{"formula": "copper nickel iodide CuNi₂I₆", "sg": "C2/m", "case": "two-dimensional crystal, 1 layer", "xc": "WC", "remark": "not the ground state", "magnetization M [μB/atom]": 0.39}
{"formula": "rutile VO2", "sg": "P42/mnm", "case": "(100) surface, 4.5 Å film", "xc": "r2SCAN+rVV10", "magnetization M [μB/atom]": 0.33}